First-principles data

## NiRh4Pt4 (I4/mmm)
r2SCAN results
remark: metallic, and in good metals electrons carry most of the heat
ratio of bulk modulus to shear modulus: 2.21
speed of sound (longitudinal): 4.98 km s⁻¹
shear wave velocity: 2.65 km s⁻¹
mean sound velocity v$_m$: 2.96 km s⁻¹
T$_{Debye}$: 363 K
κ$_L$,min: 0.97 W m-1 K-1

## Eu$_2$N$_3$Si (Cmce)
r2SCAN results
N(E$_F$): 0.93 per eV per atom

## Mo$_3$Se$_4$Te$_2$ (P$\bar{6}$m2)
r²SCAN+rVV10 results
basal-plane hole effective mass: 0.76 m0

## V2O5 (Pnma)
r²SCAN+rVV10 results
mean Bader basin volume V$_{Bader}$ of V: 6.9 Å^3
mean Bader basin volume V$_{Bader}$ of O: 14.6 Å^3

## Ca-Ni-Sn compound Ca$_3$Ni$_4$Sn$_2$ (C2/m)
r2SCAN results
ε″ (interband, 3 eV): 7.6
ε″ (interband, 5 eV): 4.9

## cesium lithium scandium antimonide Cs$_2$LiScSb$_2$ (Ibam)
r²SCAN+rVV10 shifted to the HSE06 gap results
calculated energy difference ΔE (absorption onset minus band gap): 0.34 eV
E$_{onset}$ (direct absorption, α = 10/μm): 2.38 eV
589 nm absorption coefficient due to k-conserving transitions: 7.1 per μm
ideal solar cell efficiency η (thickness L = 0.5 μm, direct absorption): 22.0 %

## Nb-Rh-Zn compound NbRh$_5$Zn$_2$ (I4/mmm)
r2SCAN results
remark: metallic, and in good metals electrons carry most of the heat
ratio of bulk modulus to shear modulus: 2.06
speed of sound (longitudinal): 5.84 km s⁻¹
shear wave velocity: 3.17 km s⁻¹
mean sound velocity v$_m$: 3.54 km s⁻¹
T$_{Debye}$: 438 K
κ$_L$,min: 1.2 W m-1 K-1

## yttrium scandium antimonide YScSb$_2$ (Pmmn)
r²SCAN+rVV10 results
EFG tensor eigenvalue V$_{zz}$ for Y: -1.49 ×10²¹ V/m²
EFG asymmetry parameter η at the Y site: 0.23
EFG tensor eigenvalue V$_{zz}$ for Sc: 1.10 ×10²¹ V/m²
EFG asymmetry parameter η at the Sc site: 0.06
magnitude of e²qQ/h at the Sc site: 5.86 MHz
Sc NQR frequency ν$_{NQR}$ (highest line): 1.26 MHz

## C$_7$H$_6$N$_4$Zn (C2/c)
r²SCAN+rVV10 results
elastic stiffness C44: 2.7 GPa
elastic stiffness C55: 11.3 GPa
elastic stiffness C66: 4.3 GPa
elastic stiffness C15: 4.1 GPa
elastic stiffness C25: 4.5 GPa
elastic stiffness C35: -1.4 GPa

## Pb2HgO2Cl2 (C2/m)
r²SCAN+rVV10 results
elastic stiffness C44: 23.2 GPa
elastic stiffness C55: 9.3 GPa
elastic stiffness C66: 12.6 GPa
elastic stiffness C15: 5.9 GPa
elastic stiffness C25: 0.4 GPa
elastic stiffness C35: 0.7 GPa

## EuO$_4$Te (P2)
r2SCAN results
modulus of the Eu atomic spin moment with SO coupling: 6.21 μB
total spin magnetic moment with spin-orbit coupling: 5.98 μB per formula unit

## AgCl$_4$ITl$_2$ (P2/m)
HSE06 results
calculated E$_g$ (direct): 2.64 eV
calculated E$_g$^SOC: 2.29 eV
calculated lowest direct energy gap with spin–orbit effects: 2.57 eV

## barium calcium gallium oxide Ba$_2$CaGa$_2$O$_6$ (I4/mmm)
r²SCAN + SOC results
valence-band spin-splitting energy: 0.00 meV
VB spin-splitting coefficient α: 0.00 eV Å
magnitude of the conduction-band spin splitting: 0.00 meV
SOC-induced spin-splitting parameter α (conduction band): 0.00 eV Å

## Ca-Rh-Zn compound Ca$_2$RhZn$_3$ (R$\bar{3}$m)
r2SCAN results
mean Bader basin volume V$_{Bader}$ of Ca: 13.8 Å^3
mean Bader basin volume V$_{Bader}$ of Rh: 25.1 Å^3
mean Bader basin volume V$_{Bader}$ of Zn: 19.5 Å^3

## Mg5AgAl (C2/c)
r2SCAN results
unscreened intraband plasma energy: 5.02 eV
lowest principal unscreened plasma frequency: 4.81 eV
lowest plasmon energy: 10.96 eV
−ε$_1$/ε$_2$ at 633 nm: 1.7
solar absorptance α$_s$ (opaque): 17 %
visible transmittance T$_{vis}$ at a film thickness of 10 nm: 18 %

## YNiGe3 (Cmmm)
r2SCAN results
4d-projected local density of states at the Fermi level per eV per yttrium atom: 0.42
3d-projected local density of states at the Fermi level per eV per nickel atom: 0.28
4s-projected local density of states at the Fermi level per eV per germanium atom: 0.022
4p-projected local density of states at the Fermi level per eV per germanium atom: 0.15

## KTlHgCl4 (P21/m)
r²SCAN+rVV10 results
NN Hg–Cl separation: 2.46 Å
NN Tl–Cl separation: 3.13 Å
NN K–Cl separation: 3.16 Å

## DyH2Br (R-3m)
r²SCAN+rVV10 results
mean Bader effective charge Q$_B$ of Dy: 1.91 e
mean Bader effective charge Q$_B$ of H: -0.63 e
mean Bader effective charge Q$_B$ of Br: -0.65 e

## nickel aluminum antimonide Ni$_5$AlSb (P4/mmm)
r2SCAN results
3d-projected local density of states at the Fermi level per eV per nickel atom: 0.36
3p-projected local density of states at the Fermi level per eV per aluminum atom: 0.15
5s-projected local density of states at the Fermi level per eV per antimony atom: 0.013
5p-projected local density of states at the Fermi level per eV per antimony atom: 0.20

## Hf-Mo-Co compound Hf$_2$MoCo (P4/mmm)
r2SCAN results
magnitude of e²qQ/h at the Mo site: 3.10 MHz
Mo NQR frequency ν$_{NQR}$ (highest line): 0.931 MHz
EFG tensor eigenvalue V$_{zz}$ for Co: -3.66 ×10²¹ V/m²
EFG asymmetry parameter η at the Co site: 0.00
magnitude of e²qQ/h at the Co site: 37.2 MHz
Co NQR frequency ν$_{NQR}$ (highest line): 7.97 MHz

## chromium manganese arsenide CrMn$_2$As$_4$ (C2/m)
r2SCAN results
mean Bader basin volume V$_{Bader}$ of Cr: 10.8 Å^3
mean Bader basin volume V$_{Bader}$ of Mn: 11.3 Å^3
mean Bader basin volume V$_{Bader}$ of As: 23.3 Å^3

## C$_{12}$H$_{18}$BaN$_8$O$_{10}$ (C2)
r²SCAN+rVV10 results
ratio of bulk modulus to shear modulus: 2.64
speed of sound (longitudinal): 4.42 km s⁻¹
shear wave velocity: 2.22 km s⁻¹
mean sound velocity v$_m$: 2.49 km s⁻¹
T$_{Debye}$: 353 K
κ$_L$,min: 1.1 W m-1 K-1

## Y-Pt-Zn compound Y$_4$Pt$_2$Zn (R$\bar{3}$m)
r2SCAN results
CIELAB lightness L*: 74
color coordinate a*: 4
b* value: 21
C*: 21

## Pu$_3$NaRb$_2$O$_{12}$ (R-3m)
r2SCAN results
n-type DOS effective mass: 3.4 m0
effective density of states in the conduction band at 300 K: 1.6e+20 cm⁻³
ΔE to next CB (same spin): 0.21 eV
energy offset to the CBM of the other spin channel: 0.03 eV
m$_h$*: 9.5 m0
hole density-of-states effective mass: 7.8 m0